Computed values

Formula & Symmetry & Case & Functional & Remark & Result \\
\hline
CuO & No. 225 & - & vdW-DF-C09 & - & bulk modulus B 203 GPa \\
CsKNa₂Mg₄Bi₄ & No. 107 & - & PBEsol & doubtful: the gap is so narrow that the bands may be inverted & electron effective mass 0.05 m_0 \\
Li2SiO3 & Cmc21 & (110) surface, 4.7 Å film & PBEsol & - & electron affinity χ 1.74 eV \\
Sc₃SiSe₂ & No. 15 & - & HSE06 & - & density of states within about 0.4 eV of the Fermi energy 0.271 states/eV per atom \\